Computed values

[HISS] an N dangling bond (backed by two Si) with S in place of the N near the interface of SiO2 on Si3N4, 6.0 Å into the amorphous Si3N4 from interface 2 (remark: one site in one model; the glass itself may hold the carrier; the same calculation in HSE06 missed its lab check): +2/+1 CTL referenced to the VBM of amorphous Si₃N₄ = 0.53 eV, +1/0 CTL referenced to the VBM of amorphous Si₃N₄ = 0.55 eV